DFT results

## wurtzite ZnO (space group P63mc), N on O's site, charge -1
r2SCAN results
nearest-neighbor N–Zn distance (4 Zn atoms): 1.91 Å
N–Zn stretching force constant for the 4 nearest Zn neighbors: 10.8 eV/Å²